{"formula": "gas-phase bond fission of CFBr3 yielding CFBr2 + Br", "xc": "ωB97M-V//ωB97X-D3(BJ)", "remark": "not checked against measurements", "bond dissociation energy at 0 K [eV]": 2.48}
{"formula": "gas-phase bond fission of CoOBr yielding CoBr + O", "xc": "PBE0-D3(BJ)//ωB97X-D3(BJ)", "remark": "not checked against measurements", "bond dissociation energy at 0 K [eV]": 4.08}
{"formula": "gas-phase bond fission of MoCl4Br yielding MoCl4 + Br", "xc": "ωB97M-V//ωB97X-D3(BJ)", "remark": "not checked against measurements", "bond dissociation energy at 0 K [eV]": 1.00}
{"formula": "gas-phase dissociation BCl2(StBu) → BCl2 + StBu", "xc": "r2SCAN-D4//ωB97X-D3(BJ)", "remark": "not checked against measurements", "bond dissociation energy at 0 K [eV]": 4.19}
{"formula": "gas-phase bond fission of Ga(GeH3)Cl2 yielding Ga(GeH3)Cl + Cl", "xc": "B2GP-PLYP-D3(BJ)//ωB97X-D3(BJ)", "remark": "not checked against measurements", "bond dissociation energy at 0 K [eV]": 4.23}
{"formula": "gas-phase bond fission of ReOBr yielding ReO + Br", "xc": "ωB97M-V//ωB97X-D3(BJ)", "remark": "not checked against measurements; a ground state's spin is unsure; lacks the spin-orbit correction", "bond dissociation energy at 0 K [eV]": 4.00}
{"formula": "the gas-phase dissociation Ge(CF3) → Ge + CF3", "xc": "CCSD(T)//ωB97X-D3(BJ)", "remark": "not checked against measurements; an atom's spin-orbit lowering may be too small", "bond dissociation energy at 0 K [eV]": 2.56}
{"formula": "the gas-phase dissociation MgH(OiPr) → Mg(OiPr) + H", "xc": "ωB97M-V//ωB97X-D3(BJ)", "remark": "not checked against measurements", "bond dissociation energy at 0 K [eV]": 3.07}
{"formula": "gas-phase bond fission of SiCl2(NH2) yielding SiCl(NH2) + Cl", "xc": "PBE0-D3(BJ)//ωB97X-D3(BJ)", "remark": "not checked against measurements", "bond dissociation energy at 0 K [eV]": 2.86}
{"formula": "the gas-phase dissociation Ti(vinyl)Cl3 → TiCl3 + C2H3", "xc": "PBE0-D3(BJ)//ωB97X-D3(BJ)", "remark": "not checked against measurements", "bond dissociation energy at 0 K [eV]": 2.48}
{"formula": "gas-phase dissociation Ni(CO)2(CNMe) → Ni(CO)(CNMe) + CO", "case": "CNMe: methyl isocyanide", "xc": "ωB97M-V//ωB97X-D3(BJ)", "remark": "not checked against measurements", "bond dissociation energy at 0 K [eV]": 1.23}
{"formula": "the gas-phase dissociation AlMe2(dmp) → AlMe(dmp) + CH3", "case": "dmp: 3-dimethylaminopropyl", "xc": "B2GP-PLYP-D3(BJ)//ωB97X-D3(BJ)", "remark": "not checked against measurements", "bond dissociation energy at 0 K [eV]": 3.60}
{"formula": "gas-phase bond fission of WOI2 yielding WI2 + O", "xc": "B2GP-PLYP-D3(BJ)//ωB97X-D3(BJ)", "remark": "not checked against measurements", "bond dissociation energy at 0 K [eV]": 7.91}
{"formula": "gas-phase bond fission of WCl5(AsH3) yielding WCl4(AsH3) + Cl", "xc": "B2GP-PLYP-D3(BJ)//ωB97X-D3(BJ)", "remark": "not checked against measurements", "bond dissociation energy at 0 K [eV]": 2.77}
{"formula": "gas-phase dissociation GaMeI2 → GaI2 + CH3", "xc": "r2SCAN-D4//ωB97X-D3(BJ)", "remark": "not checked against measurements", "bond dissociation energy at 0 K [eV]": 2.72}
{"formula": "the gas-phase dissociation GeClBr → GeBr + Cl", "xc": "ωB97M-V//ωB97X-D3(BJ)", "remark": "not checked against measurements", "bond dissociation energy at 0 K [eV]": 4.02}
{"formula": "the gas-phase dissociation Rh(C2H4) → Rh + C2H4", "xc": "B2GP-PLYP-D3(BJ)//ωB97X-D3(BJ)", "remark": "not checked against measurements; a ground state's spin is unsure; an atom's spin-orbit lowering may be too small", "bond dissociation energy at 0 K [eV]": 1.87}
{"formula": "gas-phase bond fission of C2H3 yielding CH2C + H", "case": "parent molecule: vinyl radical", "xc": "PBE0-D3(BJ)//ωB97X-D3(BJ)", "remark": "not checked against measurements", "bond dissociation energy at 0 K [eV]": 3.54}
{"formula": "unimolecular gas-phase decomposition of Mo(PF3)3 to Mo(PF3)2 + PF3", "xc": "PBE0-D3(BJ)//ωB97X-D3(BJ)", "remark": "not checked against measurements; a ground state's spin is unsure", "bond dissociation energy at 0 K [eV]": 2.72}
{"formula": "gas-phase dissociation 1,3,5-C6H3F3 → C6H2F3 (SMILES Fc1[c]c(F)cc(F)c1) + H", "case": "parent molecule: 1,3,5-trifluorobenzene", "xc": "CCSD(T)//ωB97X-D3(BJ)", "remark": "not checked against measurements", "bond dissociation energy at 0 K [eV]": 5.07}
{"formula": "the gas-phase dissociation TaCl4(acac) → TaCl3(acac) + Cl", "case": "acac: acetylacetonato", "xc": "r2SCAN-D4//ωB97X-D3(BJ)", "remark": "not checked against measurements", "bond dissociation energy at 0 K [eV]": 3.66}
{"formula": "gas-phase dissociation GeMeCl3 → GeMeCl2 + Cl", "xc": "r2SCAN-D4//ωB97X-D3(BJ)", "remark": "not checked against measurements", "bond dissociation energy at 0 K [eV]": 3.94}
{"formula": "the gas-phase dissociation MoO(Me-amd) → MoO + Me-amd", "case": "Me-amd: N,N'-dimethylacetamidinato", "xc": "ωB97M-V//ωB97X-D3(BJ)", "remark": "not checked against measurements", "bond dissociation energy at 0 K [eV]": 4.60}
{"formula": "unimolecular gas-phase decomposition of W(C6H6)(CO)3 to W(CO)3 + C6H6", "xc": "ωB97M-V//ωB97X-D3(BJ)", "remark": "not checked against measurements", "bond dissociation energy at 0 K [eV]": 3.43}